Computed values

Fe2 O5 Sr2 [Pnma]; a study of an altermagnet's splitting in HSE06 (with r2SCAN+U's k-mesh correction) (remark: from a coarse k-mesh); average altermagnetic splitting ⟨ΔE⟩ from HSE06: 0.012 eV
Cr2HF7 [I41md]; a study of an altermagnet's splitting in HSE06 (with r2SCAN+U's k-mesh correction); average altermagnetic splitting ⟨ΔE⟩ from HSE06: 0.038 eV
Cr1 K1 Se2 [R-3m]; a test of r2SCAN's magnetic order (no splitting calculated); average altermagnetic splitting ⟨ΔE⟩ from HSE06: 0.000 eV
Cu3O4 [P21/c]; a test of r2SCAN+rVV10's magnetic order (no splitting calculated); average altermagnetic splitting ⟨ΔE⟩ from HSE06: 0.000 eV
A-site-ordered perovskite YCu3Cr4O12; a test of r2SCAN+U's magnetic order (no splitting calculated); average altermagnetic splitting ⟨ΔE⟩ from HSE06: 0.000 eV
F1 O1 Ti1 [P2_1/c]; a test of r2SCAN+U's magnetic order (no splitting calculated); average altermagnetic splitting ⟨ΔE⟩ from HSE06: 0.000 eV
CuNiCl3 [Cmc21]; a study of an altermagnet's splitting in HSE06 (with r2SCAN+U's k-mesh correction) (remark: from a coarse k-mesh); average altermagnetic splitting ⟨ΔE⟩ from HSE06: 0.008 eV
Fe2 O4 Si1 [R3m]; a test of r2SCAN's magnetic order (no splitting calculated); average altermagnetic splitting ⟨ΔE⟩ from HSE06: 0.000 eV
Cu1 Li1 Mn1 Se2 [P2_1/m]; a test of r2SCAN's magnetic order (no splitting calculated); average altermagnetic splitting ⟨ΔE⟩ from HSE06: 0.000 eV
Al1 Fe2 H4 Mn1 O8 [P2_1]; a study of an altermagnet's splitting in HSE06 (with r2SCAN's k-mesh correction) (remark: from a coarse k-mesh); average altermagnetic splitting ⟨ΔE⟩ from HSE06: 0.079 eV
Ni5SbO8 [Immm]; a test of r2SCAN+U's magnetic order (no splitting calculated); average altermagnetic splitting ⟨ΔE⟩ from HSE06: 0.000 eV
Cr1 H6 Na1 Sr1 [F-43m]; a test of r2SCAN's magnetic order (no splitting calculated); average altermagnetic splitting ⟨ΔE⟩ from HSE06: 0.000 eV
vesignieite (BaCu3V2O8(OH)2) [C2/m]; a test of r2SCAN's magnetic order (no splitting calculated); average altermagnetic splitting ⟨ΔE⟩ from HSE06: 0.000 eV
Cu1 Li1 Mn1 Te2 [Fdd2]; a study of an altermagnet's splitting in HSE06 (with r2SCAN's k-mesh correction); average altermagnetic splitting ⟨ΔE⟩ from HSE06: 0.068 eV
B4 Cu1 Li2 O10 Pb2 [C2/c]; a study of an altermagnet's splitting in HSE06 (with r2SCAN's k-mesh correction) (remark: from a coarse k-mesh); average altermagnetic splitting ⟨ΔE⟩ from HSE06: 0.032 eV
Cd1 Mn1 O3 [Pnma]; a test of r2SCAN+U's magnetic order (no splitting calculated); average altermagnetic splitting ⟨ΔE⟩ from HSE06: 0.000 eV
Br1 I1 Mn1 [Pmn2_1]; a study of an altermagnet's splitting in HSE06 (with r2SCAN's k-mesh correction) (remark: from a coarse k-mesh); average altermagnetic splitting ⟨ΔE⟩ from HSE06: 0.051 eV
H1 Mn2 O4 [P2_1]; a test of r2SCAN+U+rVV10's magnetic order (no splitting calculated); average altermagnetic splitting ⟨ΔE⟩ from HSE06: 0.000 eV
Fe1 Lu1 O3 [R3c]; a study of an altermagnet's splitting in HSE06 (with r2SCAN's k-mesh correction) (remark: from a coarse k-mesh); average altermagnetic splitting ⟨ΔE⟩ from HSE06: 0.033 eV
paramelaconite (Cu4O3); a test of r2SCAN+rVV10's magnetic order (no splitting calculated); average altermagnetic splitting ⟨ΔE⟩ from HSE06: 0.000 eV
Cl6 Mn2 Rh1 [Pnnm]; a study of an altermagnet's splitting in HSE06 (with r2SCAN+rVV10's k-mesh correction); average altermagnetic splitting ⟨ΔE⟩ from HSE06: 0.097 eV
Cl1 Co2 I3 [I4_1/acd]; a test of r2SCAN+rVV10's magnetic order (no splitting calculated); average altermagnetic splitting ⟨ΔE⟩ from HSE06: 0.000 eV
Cl1 Cr1 La1 Se2 [Cmcm]; a study of an altermagnet's splitting in HSE06 (with r2SCAN's k-mesh correction); average altermagnetic splitting ⟨ΔE⟩ from HSE06: 0.035 eV
VOCl2 [Imm2]; a test of r2SCAN's magnetic order (no splitting calculated); average altermagnetic splitting ⟨ΔE⟩ from HSE06: 0.000 eV